Computed values

Task: estimate the HSE06 result for Ca_Mg in MgZn3Se4 in #215 (atomically ordered alloy).
Answer: nearest-neighbor Ca-Se distance (charge state 0) 2.74 Å and Ca displacement from the ideal lattice site, charge state 0 0.02 Å